[DFT-r2SCAN] amorphous In-Ga-Zn oxide (In:Ga:Zn = 1:2:1), Ga atom (bonded to 5 O; to 4 O without the defect; 2.51 Å from the defect) at interstitial H (charge +1; as a hydroxyl; nearest metals Ga at 2.5 Å, Ga at 2.5 Å, Zn at 2.9 Å, In at 3.0 Å and In at 4.0 Å) (remark: such values missed their lab check; a learned potential made the glass; includes a lasting rearrangement of the glass; the sign means little, as η is near 1): NQCC C_Q for Ga-71 = 20.2 MHz, electric-field-gradient (EFG) asymmetry η = 0.98
[r2SCAN with semicore states] amorphous In-Ga-O with In:Ga = 2:1, Ga atom (bonded to 5 O at 1.83 to 2.09 Å), defect-free, quenched sample 4 (remark: such values missed their lab check; a learned potential made the glass): NQCC C_Q for Ga-71 = 14.0 MHz
[LAK on r2SCAN geometries] amorphous Ga-Zn oxide (Ga:Zn = 2:1), Ga atom (bonded to 4 O at 1.84 to 1.89 Å) (the lower in coupling of 2 such), defect-free, quenched sample 4 (remark: such values missed their lab check; a learned potential made the glass): NQCC C_Q for Ga-71 = 9.9 MHz
[HSE06 on r2SCAN geometries] amorphous In-Ga-O with In:Ga = 1:1, Ga atom (bonded to 4 O; 3.25 Å from the defect) at interstitial H (charge -1; as a hydroxyl; nearest metals In at 2.4 Å, Ga at 2.4 Å, Ga at 2.5 Å, Ga at 2.8 Å and Ga at 3.1 Å) (remark: such values missed their lab check; a learned potential made the glass; it may ionize in a larger cell; metals trap two of the electrons, and in HSE06 such forms are almost never as stable as charge +1): NQCC C_Q for Ga-71 = 19.0 MHz